Simulation summary

Crystal; Symmetry; Method; Fermi-level DOS projected onto Tb 5d orbitals (per eV per Tb atom); Fermi-level DOS projected onto Pd 4d orbitals (per eV per Pd atom); Fermi-level DOS projected onto Sn 5s orbitals (per eV per Sn atom); Fermi-level DOS projected onto Sn 5p orbitals (per eV per Sn atom)
Pd2SnTb; #225; DFT (r2SCAN); 0.56; 0.30; 0.031; 0.59